Computed values

Calculations on the (114) surface of Li4Pr3Ge4 (space group Immm) with DFT-r2SCAN yield a surface energy σ of 1.09 J m⁻².
Calculations on a VFe2Be(311) slab (space group Fm-3m, cubic) with DFT-r2SCAN yield a surface energy σ of 2.55 J m⁻².